## amorphous SiO2 with 4.1 OH per nm², surface O atom (bonded to Si, and to Si of the adsorbate; 0.4 Å below the adsorbate-free surface's top heavy atom) beside the adsorbed product of the step O-Si(OMe)3* + H2O → O-Si(OH)(OMe)2* + MeOH (earlier: Si(OMe)4 binds at O-H and loses OMe as MeOH), coverage 0.69 per nm²
PBEsol ΔSCF on r2SCAN+rVV10 geometries results
remark: its lab check passed, but had no case like this; one small patch, and a learned potential made the glass; the surface is metastable, as it has a lower form; the product may have lower forms
O 1s binding energy (referenced to the vacuum level of the adsorbate-free surface, calibrated to one measured line): 538.01 eV
O 1s BE shift from the substrate signal: -0.15 eV

## (001)-oriented monoclinic HfO2 after surface hydroxylation (7.6 × 10¹⁴ OH/cm² in bridging sites), surface O atom (bonded to 2 Hf, and to Hf of the adsorbate; 0.1 Å below the adsorbate-free surface's top heavy atom; O-Hf 2.07 to 2.14 Å, O-adsorbate Hf 2.02 Å; one of 2 alike) beside the adsorbed product of the step O-H* + (O)2Hf(NEtMe)2* → (O)3Hf(NEtMe)* + HNEtMe (earlier: Hf(NEtMe)4 binds at O-H and loses NEtMe as HNEtMe, then the grafted group loses NEtMe as HNEtMe to another O-H), surface coverage 0.95 nm⁻²
r2SCAN ΔSCF on r2SCAN+rVV10 geometries results
remark: its lab check passed, but had no case like this; the product may have lower forms
O 1s binding energy (referenced to the vacuum level of the adsorbate-free surface, calibrated to one measured line): 535.06 eV
O 1s BE shift from the substrate signal: -0.24 eV
initial-state component of the O 1s binding energy shift with respect to the substrate line: -0.36 eV
O 1s final-state shift vs. the substrate line: 0.12 eV

## non-crystalline Al2O3 carrying 7.2 OH per nm² of surface, surface O atom (bonded to 2 Al; 2.7 Å below the adsorbate-free surface's top heavy atom) beside reacted OH (turned into H2O (with H from the slab, on Al)), surface coverage 0.90 nm⁻²
PBEsol ΔSCF on r2SCAN+rVV10 geometries results
remark: its lab check passed, but had no case like this; one small patch, and a learned potential made the glass; the surface is metastable, as it has a lower form; other products may be lower; less sure, as electrons probably drifted into a level that the hole pulls down; about the mean of a spin-split line
O 1s binding energy (referenced to the vacuum level of the adsorbate-free surface, calibrated to one measured line): 535.56 eV
O 1s BE shift from the substrate signal: -0.48 eV